Calculated properties

With HSEsol, we obtain for tetragonal Ba3Tb2O5Cl2 [I4/mmm, tetragonal] (+2.4% biaxial strain in the (110) plane, other dimensions held) a magnetic moment per atom of 1.00 Bohr magnetons per atom. Calculations on trigonal Ba3SrCo2O9 [P-3m1, trigonal] with HSE06 yield a magnetic moment per atom of 0.27 Bohr magnetons per atom. Calculations on monoclinic CuZnS2O8 [C2/m, monoclinic] (+1.5% biaxial strain in the (001) plane) with HISS yield a magnetic moment per atom of 0.08 Bohr magnetons per atom. With r2SCAN, we obtain for MnCr3Te4 [P-42m] a magnetic moment per atom of 0.08 Bohr magnetons per atom.